DFT results

With LAK, we obtain for a germanium-for-antimony substitution (next to 3 S and 3 Te) in S2Sb2Te (R3m, no. 160) (1 in 14) (remark: doubtful: it includes the strain energy of another functional's geometry) a substitution energy E_sub of -1.0 eV.
With PBEsol, we obtain for Zr substituting for Ti (site 3 of 4) in WTi2C2Si (P3m1) (1 in 16) (remark: doubtful: the cells may differ in a second way, such as a distortion that only some of them made, so their differences needn't come from the stated change) a substitution energy E_sub of 0.3 eV.
Calculations on a zirconium-for-calcium substitution in Ca2Ga4InZn3 (C222, no. 21) (1 in 6) with PBEsol yield a substitution energy E_sub of 1.0 eV.
Calculations on a chlorine-for-phosphorus substitution (next to 3 Mn and 6 Rh) in MnPRh (P-62m, no. 189) (1 in 9) with r²SCAN yield a substitution energy E_sub of 3.1 eV.
With r2SCAN+rVV10, we obtain for Cd substituting for Sc (site 2 of 2) in Sc2PbHfO6 (R3) (1 in 8) a substitution energy E_sub of 7.6 eV.
With r²SCAN, we obtain for an antimony-for-lead substitution (9-fold site) in Pb4Th5 (P63/mcm, no. 193) (1 in 16) a substitution energy E_sub of -1.1 eV.
Calculations on an arsenic-for-silicon substitution in CSc3Si (Pm-3m, no. 221) (1 in 7) with LDA (remark: doubtful: it includes the strain energy of another functional's geometry) yield a substitution energy E_sub of -0.6 eV.
Calculations on Se substituting for P (site 4 of 6) in GaAl2P3 (Pm) (1 in 12) with HSE06 (remark: doubtful: it includes the strain energy of another functional's geometry) yield a substitution energy E_sub of 0.8 eV.